1. Pt (Fm-3m, cubic), F interstitial at the (111) coherent twin boundary: r2SCAN meta-GGA (remark: not checked against measurements) minimum segregation energy over the fault sites (E_seg < 0 when bound) -0.700 eV